Computed values

Q: What does rev-vdW-DF2 give for H2O* on Ru(0001) with C5H5 preadsorbed at 1.9 nm⁻² (slab area 1.59 × 10⁻¹⁴ cm² per cell) (remark: this method missed its lab check on clean surfaces; the clean surface's cell may differ in width)?
A: The adsorption energy relative to that on the clean surface (positive = destabilized) is 0.10 eV.

Q: What does r2SCAN+rVV10//rev-vdW-DF2 give for Mo((CH3)3CN)2Cl2 adsorbed on Mo(110) precovered with 9.1 CO per nm² (1.75 nm² cell) (remark: the same calculation in rev-vdW-DF2 missed its lab check on clean surfaces; the surface itself rearranges; the layer rearranges into a higher form than its reference, and a lower one may exist; it may split as it lands; a ligand has nearly left the adsorbed molecule; an adsorbed state may be short-lived)?
A: The adsorption energy relative to that on the clean surface (positive = destabilized) is 3.00 eV.